Simulation summary

## BaSi2 [P4332], Ti at the Ba position, 1 in every 8 substituted
SOGGA11 results
total magnetic moment per cell: 2 μ_B
largest on-site spin moment: 1.210 μ_B